Ga₄Ag₄Mg₅ (I4/m) was studied in DFT (r2SCAN), where its plasma frequency equals 5.92 eV, its rms Fermi velocity equals 8.86 ×10⁵ m/s, its resistivity times mean free path equals 13.3 ×10⁻¹⁶ Ω m², its lowest plasma frequency equals 5.44 eV, its highest plasma frequency equals 6.79 eV and its resistivity times mean free path along best axis equals 10.6 ×10⁻¹⁶ Ω m².
Sc3SiSe2 (Immm) was studied in DFT (r2SCAN), where its plasma frequency equals 3.82 eV, its rms Fermi velocity equals 5.99 ×10⁵ m/s, its resistivity times mean free path equals 20.7 ×10⁻¹⁶ Ω m², its lowest plasma frequency equals 3.54 eV, its highest plasma frequency equals 4.26 eV and its resistivity times mean free path along best axis equals 17.9 ×10⁻¹⁶ Ω m².